Simulation summary

LaAu7Zn5 in C2
functional: EV93
density of states within about 0.4 eV of the Fermi energy: 0.355 states/eV per atom

HfGa2 in Cmmm, neutral Hf-on-Ga antisite (site 3 of 3), 36-atom cell, Hf-rich
functional: SCAN+rVV10
remark: doubtful: it includes the strain energy of another functional's geometry
formation enthalpy: 0.3 eV

tetragonal Sr2SbBr in I41/amd, No. 141, (101) face, 5.8 Å slab
functional: DFT (PBEsol)
ionisation energy: 3.1 eV

Cu2CdGeSeTe3 in Cm
functional: PET-OMat-S (machine-learned potential)
cell volume per atom: 28 A^3/atom

tetragonal InPu in P4/mmm, No. 123, (110) face, 13.2 Å slab
functional: DFT (PBEsol)
E_vac − EF: 3.7 eV

rhombohedral Nb2TaC2 in R-3m, No. 166, scandium-for-niobium substitution (Sc(Nb)), 1 out of 14
functional: MACE-MPA-0 (machine-learned potential)
substitution energy: 0.1 eV

tetragonal HfTe4 in P4/mcc, No. 124
functional: DFT (PBEsol)
cell volume per atom: 30 A^3/atom

TiNbSi4 in C2/m, (100) surface, 13.6 Å film
functional: hybrid DFT (HSE06)
E_vac − EF: 4.3 eV

L21 AlCo2Ta, lithium-for-aluminum substitution (Li(Al)), 1 out of 8
functional: DFT (PBEsol)
substitution energy: 1.6 eV

RuCo2PtSi2 in P4mm
functional: TASK
magnetic moment per atom: 0.3 μB/atom

orthorhombic Ni6Fe5Ge in Immm, No. 71, (001) face, 15.7 Å slab
functional: hybrid DFT (HSE06)
remark: doubtful
spin polarization near the Fermi level: -26.93 %

tetragonal CoLaSb2 in P4/nmm, No. 129, neutral antimony-site vacancy (V(Sb)) (8-fold site), 32-atom supercell, elemental reference states
functional: PET-OMat-S (machine-learned potential)
formation enthalpy: 1.1 eV